bare Ru(0001), reaction Hf(NMe2)4 → C8H23HfN4* + H* (by C-H scission; Hf(NMe2)4 = tetrakis(dimethylamido)hafnium), 1.01 nm² cell by rev-vdW-DF2//r²SCAN+rVV10 (remark: not checked against measurements) → reaction energy before product desorption, relative to the separated reactants -3.70 eV
elementary step CH2C(O)CHC(C)O* + * → CHC(O)CHC(C)O* + H* on Mo(111) by optB88-vdW//rev-vdW-DF2 (remark: not checked against measurements) → reaction energy with each species adsorbed separately 0.12 eV
amorphous InGaZnO4 with 6.9 OH/nm², reaction [C6H6N]* + MoO2Cl2 → Cl* + [C6H6N]MoO2Cl at a full inhibitor layer of aniline (bound by aniline + OH* → C6H6N* + H2O; 4.3 per nm²), less one molecule per cell,, 1.16 nm² supercell by optB88-vdW//r²SCAN+rVV10 (remark: not checked against measurements; one patch of a glass that a learned potential made; the slab has a lower form) → reaction energy including product desorption, relative to the separated reactants 1.03 eV
elementary step SiH2F* + * → SiHF* + H* on Ir(111) by r²SCAN+rVV10//rev-vdW-DF2 (remark: not checked against measurements) → reaction energy with each species adsorbed separately -1.27 eV
surface reaction CH3C(CH2)(CH3)NH2_ads → CH3C(CH2)CH3_ads + NH2_ads at the N/Ti-terminated (100) surface of TiN by RPBE//rev-vdW-DF2 (remark: not checked against measurements) → reaction energy with each species adsorbed separately 0.04 eV
surface reaction SiH4* → SiH3* + H* on the silicon-terminated (111) face of C54-phase TiSi2 at an initial CH3CH(CH3)O coverage of 4.4 per nm², surface cell area 1.36 nm² by rev-vdW-DF2 (remark: not checked against measurements; the surface itself rearranges; the layer rearranges into a lower form than its reference; an adsorbed state may be short-lived; it may split as it lands; the layer has a lower arrangement that the search missed; the search may have missed a lower arrangement of the layer) → reaction energy with each species adsorbed separately 0.03 eV
surface reaction SiF2I* → SiF2* + I* on the Si-terminated IrSi(011) surface (axes b < a < c) by rev-vdW-DF2 (remark: not checked against measurements) → reaction energy with each species adsorbed separately -0.55 eV
Si(100)-(2×1), with one H on each dimer atom, reaction Ru(C6H6)(chd) → Ru(C6H6)* + chd (Ru(C6H6)(chd) = (benzene)(1,3-cyclohexadiene)ruthenium), 1.18 nm² cell by optB88-vdW//r²SCAN+rVV10 (remark: not checked against measurements) → reaction energy including product desorption, relative to the separated reactants 0.21 eV
the reaction CN* → C* + N* on Rh(111) precovered with 5.0 CH3C per nm², 1.01 nm² cell by optB88-vdW//rev-vdW-DF2 (remark: not checked against measurements) → reaction energy with each species adsorbed separately 0.18 eV
otherwise unpassivated Si(001)-(2×1) with Ge in the topmost layer, reaction GeH2* → Ge* + H2(g) (elimination from an adsorbed fragment; the group's H leaves with one of its own H atoms) bridging neighbouring atoms of two dimers in one row (Ge and Ge), 2.36 nm² surface cell by rev-vdW-DF2//r²SCAN+rVV10 (remark: not checked against measurements; other bonds change too; the surface rearranged as it relaxed) → net reaction energy to the desorbed, separated products 0.00 eV, ΔE_rxn (adsorbed products, before desorption) -0.02 eV, product desorption energy 0.02 eV
a-Ta2O5, reaction Ta-O + NH3 → Ta-NH2 + H-O of one molecule with one Ta-O bond, minimum from a search over such bonds by rev-vdW-DF2 on r²SCAN+rVV10 geometries (remark: the same calculation in r2SCAN+rVV10 missed its lab check on reaction energies; a learned potential made the glass; the search is unsure in glasses with a metal; the attacked bond doesn't fully break) → reaction energy relative to the gas-phase molecule and the pristine glass (negative = exothermic) -0.39 eV
hydroxylated tetragonal SrTiO3(001), SrO-ended, with 3.3 OH that bridge two Sr and 3.3 lattice OH per nm², etch step HBr(g) → Br (on 2 Sr) + H (on 1 O) (HBr splitting its H-Br bond, starting over Sr and O), 1.21 nm² surface cell by rev-vdW-DF2//r²SCAN+rVV10 (remark: not checked against measurements; the surface is metastable, as it has a lower form) → reaction energy referenced to the separated reactants -2.00 eV, ΔE_rxn for the same dissociation from isolated reactants to the lowest-energy product located (not necessarily the bonding shown in the equation) -2.05 eV